First-principles data

otherwise H-covered Si(001)-2×1, reaction SnH3* + H* → SnH2* + H2(g) (elimination from an adsorbed fragment; the group's H leaves with the other site's H) at the two atoms of one dimer (Ge-SnH3 and Ge-H), 2.36 nm² cell by HSE06-D3(BJ)//r2SCAN+rVV10 (remark: not checked against measurements) -> activation energy E$_a$ 1.70 eV
α-cristobalite SiO2(101) with 4.9 single silanols per nm², reaction O-SiMe3* + H → O-SiMe2* + CH4 (ligand's removal by a hydrogen atom; following O-H* + SiMe3(NMe2) → O-SiMe3* + HNMe2; the grafted Si is bonded to one O of the surface), 1.63 nm² cell by ωB97M-V//r2SCAN+rVV10 (remark: not checked against measurements; a lower path may exist) -> transition-state energy relative to the adsorbed state 1.24 eV, E$_{TS}$ relative to separated reactants 1.24 eV, E$_a$,rev (from adsorbed products) 1.87 eV
Si(100)-(2×1), with one H on each dimer atom, reaction Si-H* + butanal → Si-(butanal·H)*, 1.18 nm² cell by HSE06-D3(BJ)//r2SCAN+rVV10 (remark: r2SCAN+rVV10 missed its lab check on barriers) -> ΔE‡ (from the adsorbed state) 1.16 eV, E$_{TS}$ relative to the separated reactants 0.77 eV
non-crystalline Al$_2$O$_3$, reaction Al-O + H2S → Al-SH + H-O of one molecule with one Al-O bond, at the bond with the lowest transition state found by rev-vdW-DF2 on r2SCAN+rVV10 geometries (remark: barely checked against measurements; a learned potential made the glass; probably about 0.2 eV too low, to judge by coupled cluster on molecules; the search is unsure in glasses with a metal; the molecule may have easier ways to react; the attacked bond doesn't fully break; a higher saddle may lie on the way) -> barrier height from the molecule's lowest-energy configuration adjacent to the bond 0.33 eV
a-Si$_3$N$_4$ with 4.3 NH$_2$/nm² and 4.3 NH/nm², reaction N-H* + SiH3(NiPr2) → N-SiH3* + HNiPr2 (SiH3(NiPr2) = (diisopropylamino)silane), 1.16 nm² cell by r2SCAN+rVV10 (remark: this method missed its lab check on barriers; a lower path may exist; its edge-sharing tetrahedra may be unusually reactive; one patch of a glass that a learned potential made; the slab has a lower form) -> ΔE‡ (from the adsorbed state) 1.21 eV, E$_{TS}$ relative to the separated reactants 0.53 eV
TiN(111), with a full layer of F in the places of the next N, reaction F* + HfCl4 → Cl* + HfFCl3, 0.93 nm² cell by optB88-vdW//r2SCAN+rVV10 (remark: r2SCAN+rVV10 missed its lab check on barriers) -> ΔE‡ (from the adsorbed state) 1.12 eV, E$_{TS}$ relative to the separated reactants 0.60 eV
otherwise clean Si(001)-2×1, with one C atom just under the site, reaction GeH3* → GeH2* + H* (decomposition of an adsorbed fragment; the group's H moves to a surface Si atom that is three or more bonds from its site, and its Ge atom bonds to a surface Si atom that is two bonds from its site) at the two atoms of one dimer (Si-GeH3 and Si-H), 2.36 nm² cell by RPBE//r2SCAN+rVV10 (remark: r2SCAN+rVV10 missed its lab check on barriers; other bonds change too) -> forward activation energy 0.78 eV, energy barrier of the reverse step 2.16 eV
hydroxylated monoclinic ZrO$_2$(-111) with 4.5 bridging OH/nm², reaction O-H* + MoO2Cl2 → O-MoO2Cl* + HCl (first ligand exchange), 1.33 nm² cell by RPBE//r2SCAN+rVV10 (remark: r2SCAN+rVV10 missed its lab check on barriers) -> transition-state energy relative to the adsorbed state 0.14 eV, E$_{TS}$ relative to separated reactants -0.37 eV, E$_a$,rev (from adsorbed products) 0.41 eV, max(E$_j$ − E$_i$) over all states i and later states j of the reaction path, including the desorbed state 0.14 eV
Ge(100)-(2×1):H with one H per dimer atom, reaction Ge-H* + BCl3 → Ge-BCl2* + HCl, 1.28 nm² cell by r2SCAN+rVV10 (remark: this method missed its lab check on barriers) -> ΔE‡ (from the adsorbed state) 1.35 eV, E$_{TS}$ relative to the separated reactants 1.05 eV
non-crystalline CaMgSi$_2$O$_6$, reaction Si-O + H2O → Si-OH + H-O of one molecule with one Si-O bond, at one 1.62 Å bond picked as typical, with the attacked Si bonded to 4 O, and the leaving O to 1 Si and 2 Ca at angles of 94° and 108° to the bond by PBE0-D3(BJ) on r2SCAN+rVV10 geometries (remark: barely checked against measurements; a learned potential made the glass; other bonds change too; probably about 0.2 eV too low, to judge by coupled cluster on molecules; the search is unsure in glasses with a metal; the highest of 2 saddles; includes the molecule's move from another atom, where it may react more easily; a higher saddle may lie on the way) -> barrier height from the molecule's lowest-energy configuration adjacent to the bond 1.16 eV
hydrogen-covered AlN(000-1), reaction Al(CH3)3(g) + H* → Al(CH3)2* + CH4(g) (exchange with a surface group; the molecule's C atom bonds to the surface group's H atom, and the rest of the molecule stays on the surface) at a surface N atom, H on three top atoms in four, 1.00 nm² cell by ωB97M-V//r2SCAN+rVV10 (remark: not checked against measurements) -> transition-state energy relative to the adsorbed state 1.52 eV, E$_{TS}$ relative to separated reactants -0.79 eV, E$_a$,rev (from adsorbed products) 1.12 eV
hydroxylated m-HfO$_2$(-111) with 2.3 terminal and 2.3 bridging OH groups per nm², reaction O-Hf(NMe2)3* → O-HfH(NMe2)2* + MeN=CH2 (β-hydride elimination; following O-H* + Hf(NMe2)4 → O-Hf(NMe2)3* + HNMe2; the grafted Hf is bonded to two O of the surface), 1.31 nm² cell by r2SCAN+rVV10 (remark: not checked against measurements; the saddle may be that of another motion) -> forward activation energy 1.94 eV, E$_a$,rev (from adsorbed products) 0.23 eV, max(E$_j$ − E$_i$) over all states i and later states j of the reaction path, including the desorbed state 2.52 eV
Ru(0001) with a terrace F coverage of 1.0 nm⁻², etch step *RuO2F + *F → RuO2F2(g) (the Ru is an adatom, and takes F from the terrace), 1.01 nm² cell by rev-vdW-DF2//r2SCAN+rVV10 (remark: not checked against measurements; a higher saddle may lie on the way) -> barrier height 0.36 eV, largest cumulative energy rise from any state to a later one on the reaction and desorption pathway 4.88 eV
chlorine-terminated Si(001)-2×1 surface, in-plane strain −1.5% (positive = tensile), reaction Sn (second layer) + Si (top layer) → Sn (top layer) + Si (second layer) (direct exchange between the top two layers; the two bonded atoms swap places directly, with no adatom or vacancy to help), 2.29 nm² cell by rev-vdW-DF2//r2SCAN+rVV10 (remark: not checked against measurements) -> forward activation energy 2.41 eV, energy barrier of the reverse step 2.47 eV, effective energy barrier (largest climb from any state to any later state on the path) 2.41 eV
bare Pt(111) surface, reaction BuPO3H2 → C4H10O3P* + H* (by C-H scission; BuPO3H2 = butylphosphonic acid), 1.07 nm² cell by RPBE//r2SCAN+rVV10 (remark: r2SCAN+rVV10 missed its lab check on barriers; its electronic state is in doubt) -> ΔE‡ (from the adsorbed state) 1.22 eV, E$_{TS}$ relative to the separated reactants 1.52 eV
2×2 Ga adatom structure of clean GaN(0001), reaction H2O(g) → OH* + H* (dissociative adsorption; OH goes to the Ga rest atom and H to the Ga adatom) at an adatom and the nearest rest atom (bare Ga and bare Ga), 1.05 nm² cell by rev-vdW-DF2//r2SCAN+rVV10 (remark: r2SCAN+rVV10 missed its lab check on barriers) -> transition-state energy relative to the adsorbed state 0.59 eV, E$_{TS}$ relative to separated reactants -0.55 eV, energy barrier of the reverse step 0.94 eV